Formula; Space group; Case; Theory; Remark; Classical energy barrier to three-dimensional migration (no ZPE) [eV]; Activation barrier for 3D migration including zero-point vibrational energy [eV]
titanium mononitride (TiN); Fm-3m, #225; migration of the boron interstitial; r2SCAN; not checked against measurements; 1.03; 1.01